Task: estimate the hybrid DFT (HSE06) result for a Li_{Zn}-F_{i} pair in InGaZnO4 (P2/m) (Ga and Zn ordered in rows, charge +1, spin 3/2, about C1 symmetry, nucleus: Li with 1 F at 1.87 Å and 3 O at 1.94 to 2.22 Å, part of the defect, 2.41 Å from the atom with the most spin).
Answer: smallest-magnitude principal value of the ⁷Li hyperfine tensor -0.55 MHz, ⁷Li A-tensor eigenvalue with the second-largest absolute value 1.07 MHz and largest-magnitude principal value of the ⁷Li hyperfine tensor -1.40 MHz

Task: estimate the hybrid DFT (HSE06) result for an Al_{Si}-Li_{i} pair in quartz (SiO2) (P3_221) (charge +1, spin 1/2, about C1 symmetry, nucleus: Li with 4 O at 1.93 to 2.00 Å, 1 Al at 2.58 Å and 1 Si at 2.59 Å, part of the defect, 3.8 Å from the atom with the most spin) (remark: HSE06, which gave the structure, may spread the hole too far).
Answer: smallest-magnitude principal value of the ⁷Li hyperfine tensor 0.59 MHz, ⁷Li A-tensor eigenvalue with the second-largest absolute value -0.76 MHz and largest-magnitude principal value of the ⁷Li hyperfine tensor -1.20 MHz